First-principles data

Within r2SCAN+rVV10, YCl (space group R-3m) is found to have an average band velocity magnitude at E$_{F}$ of 0.973 10⁵ m/s.
Within GGA-PBEsol, beta1-trinickel silicide is found to have an average band velocity magnitude at E$_{F}$ of 1.666 10⁵ m/s.
Within GGA-PBEsol, Ga (gallium) (space group #15) (remark: doubtful) is found to have an average band velocity magnitude at E$_{F}$ of 14.35 10⁵ m/s.
WC-type vanadium nitride was studied in LDA+SOC, where its average band velocity magnitude at E$_{F}$ equals 2.380 10⁵ m/s.
L10 NiCu (space group P4/mmm) was studied in DFT-LDA, where its average band velocity magnitude at E$_{F}$ equals 2.981 10⁵ m/s.
ordered W$_{0.5}$Mo$_{0.5}$N (space group #156) was studied in DFT-LDA (remark: doubtful: the k-mesh, or the interpolation on it, may be too coarse), where its average band velocity magnitude at E$_{F}$ equals 3.802 10⁵ m/s.
HfMoN2 (space group P-3m1) (+1% biaxial strain in the (0001) plane) was studied in DFT-LDA, where its average band velocity magnitude at E$_{F}$ equals 3.852 10⁵ m/s, its E$_{strain}$ equals 3.815 meV/atom and its half-trace of the in-plane stress tensor (compression negative) equals 5.770 GPa.
ordered Zr$_{0.5}$Hf$_{0.5}$N (space group #187) was studied in revPBE (remark: doubtful), where its average band velocity magnitude at E$_{F}$ equals 4.769 10⁵ m/s.
Within r2SCAN meta-GGA, BaAu$_{2}$ (space group #191) is found to have an average band velocity magnitude at E$_{F}$ of 7.435 10⁵ m/s.
TiSe2 (space group P-3m1) (on the lattice of HfSe2) was studied in LDA (VWN), where its average band velocity magnitude at E$_{F}$ equals 2.707 10⁵ m/s.
PdTeSe (space group #156) (+1.5% biaxial strain in the (0001) plane) was studied in PBE+D3(BJ) (remark: doubtful), where its average band velocity magnitude at E$_{F}$ equals 5.759 10⁵ m/s.
MgAgAs-type ErNiSb (-2.25% biaxial strain in the (001) plane, other dimensions held) was studied in GGA-PBEsol, where its average band velocity magnitude at E$_{F}$ equals 0.930 10⁵ m/s, its largest local magnetic moment (spin contribution) equals 2.645 μ_B, its E$_{strain}$ equals 15.87 meV/atom and its half-trace of the in-plane stress tensor (compression negative) equals -5.899 GPa.
InBi (space group Pmmn) (-3% biaxial strain in the (001) plane) was studied in RPBE+D3 (remark: doubtful), where its average band velocity magnitude at E$_{F}$ equals 9.474 10⁵ m/s.
MnPd$_{2}$Li (space group #225) (on the lattice of MnPd2Sb) was studied in MS2 (remark: doubtful), where its average band velocity magnitude at E$_{F}$ equals 8.493 10⁵ m/s.
Within r2SCAN meta-GGA, EuGe$_{2}$ (europium digermanide) (space group #191) (+3% biaxial strain in the (0001) plane) is found to have an average band velocity magnitude at E$_{F}$ of 3.306 10⁵ m/s and a largest local magnetic moment (spin contribution) of 6.466 μ_B.
Within GGA-PBE, PbSiAs$_{2}$ (space group #160) (remark: doubtful) is found to have an average band velocity magnitude at E$_{F}$ of 6.825 10⁵ m/s.
NbMoIrAg (space group Pmm2) was studied in GGA-PBE (remark: doubtful), where its average band velocity magnitude at E$_{F}$ equals 3.729 10⁵ m/s.
CdSe (cadmium selenide) (space group #225) was studied in GGA-PBE, where its average band velocity magnitude at E$_{F}$ equals 4.086 10⁵ m/s.
Within revPBE, Li$_{2}$InSb (space group #123) (+1.6% biaxial strain in the (001) plane) (remark: doubtful) is found to have an average band velocity magnitude at E$_{F}$ of 9.558 10⁵ m/s.
MnSb (space group P63/mmc) was studied in revTPSS (remark: doubtful), where its average band velocity magnitude at E$_{F}$ equals 4.540 10⁵ m/s.
Within GGA-PBEsol, PdAu (space group #166) (+1% biaxial strain in the (0001) plane) is found to have an average band velocity magnitude at E$_{F}$ of 4.847 10⁵ m/s, an E$_{strain}$ of 2.533 meV/atom and a half-trace of the in-plane stress tensor (compression negative) of 2.401 GPa.
Within GGA-PBE, B2 IrAl (space group #221) (at 4 GPa) is found to have an average band velocity magnitude at E$_{F}$ of 3.878 10⁵ m/s.
Ag$_{3}$Sn (space group #221) was studied in optB88-vdW (remark: doubtful), where its average band velocity magnitude at E$_{F}$ equals 10.98 10⁵ m/s.
W (tungsten) (space group #229) was studied in SCAN, where its average band velocity magnitude at E$_{F}$ equals 8.873 10⁵ m/s.